First-principles data

r²SCAN+rVV10 predicts that a Cl atom (bonded to Zr) of intact adsorbed ZrCl4 on hydroxylated anatase TiO2(001), with 4.7 terminal OH per nm² (coverage 0.78 per nm²) (remark: the real surface's full reconstruction is left out) has a d_Cl-Zr of 2.40 Å and a perpendicular height above the outermost heavy atom of the adsorbate-free substrate of 2.8 Å.